Simulation summary

PBEsol predicts that Ti<sub>3</sub>Pt<sub>3</sub>Pb<sub>2</sub>Si (P3m1, No. 156) has a reciprocal of the direction-averaged inverse hole effective mass of 0.692 mₑ, a G<sub>H</sub> of 53.74 GPa, an E<sub>VRH</sub> of 143.6 GPa, a c<sub>11</sub> of 223.8 GPa and a c<sub>12</sub> of 110.7 GPa. HSE06+D3(BJ) predicts that Zn6Te5S (Cm) has a reciprocal of the direction-averaged inverse hole effective mass of 0.326 mₑ, a G<sub>H</sub> of 19.42 GPa, an E<sub>VRH</sub> of 48.51 GPa, a highest zone-center phonon frequency of the computed cell of 292.7 cm⁻¹, a mixing enthalpy with respect to R-3m ZnTe and R-3m ZnS of 15.5 meV/atom and a Hill-averaged Poisson ratio of 0.249. r2SCAN gives Gd<sub>3</sub>Rb<sub>2</sub>TlS<sub>6</sub> (C2/m, No. 12) a reciprocal of the direction-averaged inverse hole effective mass of 1.602 mₑ, a G<sub>H</sub> of 27.81 GPa, an E<sub>VRH</sub> of 69.41 GPa, a highest zone-center phonon frequency of the computed cell of 266.8 cm⁻¹, a max. atomic spin moment m<sub>s</sub> of 7.002 μ_B and a mixing enthalpy with respect to R-3m GdTlS<sub>2</sub> and R-3m GdRbS<sub>2</sub> of -2.793 meV/atom. mTASK gives Rb<sub>2</sub>TiCl<sub>2</sub>Br<sub>4</sub> (C2/m, No. 12) (remark: doubtful) a reciprocal of the direction-averaged inverse hole effective mass of 2.365 mₑ. r2SCAN predicts that Cs<sub>2</sub>NaTaSe<sub>4</sub> (I-42m, No. 121) has a reciprocal of the direction-averaged inverse hole effective mass of 1.378 mₑ. PBEsol gives AgSrCO3F (P-6m2, #187) (remark: doubtful) a reciprocal of the direction-averaged inverse hole effective mass of 1.877 mₑ. TASK predicts that CaYAgTe<sub>3</sub> (Cmcm, No. 63) has a reciprocal of the direction-averaged inverse hole effective mass of 0.457 mₑ. MS1 gives Na<sub>3</sub>Sc<sub>2</sub>AlSb<sub>3</sub>H<sub>3</sub> (R3, No. 146) (remark: doubtful) a reciprocal of the direction-averaged inverse hole effective mass of 0.849 mₑ. TM gives NaSrBi (F-43m, No. 216) (remark: doubtful) a reciprocal of the direction-averaged inverse hole effective mass of 2.695 mₑ. PBEsol gives Na<sub>2</sub>CdSnSe<sub>4</sub> (I-4, No. 82) a reciprocal of the direction-averaged inverse hole effective mass of 0.471 mₑ. TM gives Ga<sub>2</sub>SnTe (I-42d, No. 122) a reciprocal of the direction-averaged inverse hole effective mass of 0.082 mₑ. MVS gives CaMg<sub>3</sub>AsSe<sub>2</sub>Cl (Immm, No. 71) a reciprocal of the direction-averaged inverse hole effective mass of 0.629 mₑ.